diamond cubic Si, N–S complex (NSi–SSi), charge 0, spin 1/2, about C3v symmetry, nucleus: Si with 1 N at 1.83 Å and 3 Si at 2.36 to 2.42 Å, 4.58 Å from the atom with the most spin, mean of 3 alike
functional: hybrid DFT (HSE06)
remark: the cell is far too small for this state; sensitive to the k-mesh; rough, as it's sensitive to the k-mesh; the isotropic part lacks core polarization
principal ²⁹Si hyperfine value (smallest in size): -3.82 MHz
principal ²⁹Si hyperfine value (middle in size): -4.05 MHz
principal ²⁹Si hyperfine value (largest in size): -7.19 MHz

4H-SiC (P6$_{3}$mc), Rh substituting for Si (RhSi), 4H polytype, charge -2, spin 3/2, on the hexagonal site of Si, about C3v symmetry, nucleus: Si with 4 C at 1.82 to 1.90 Å, 3.07 Å from the atom with the most spin, mean of 6 alike
functional: hybrid DFT (HSE06)
remark: the isotropic part lacks core polarization
principal ²⁹Si hyperfine value (smallest in size): -2.62 MHz
principal ²⁹Si hyperfine value (middle in size): -3.22 MHz
principal ²⁹Si hyperfine value (largest in size): -3.27 MHz

α-quartz SiO$_{2}$ (P3$_{2}$21), B–Zr complex (BSi–ZrSi), charge 0, spin 1/2, about C1 symmetry, nucleus: Si with 4 O at 1.60 to 1.64 Å, 3.01 Å from the atom with the most spin
functional: hybrid DFT (HSE06)
remark: the isotropic part lacks core polarization
principal ²⁹Si hyperfine value (smallest in size): 11.5 MHz
principal ²⁹Si hyperfine value (middle in size): 12.8 MHz
principal ²⁹Si hyperfine value (largest in size): 13.9 MHz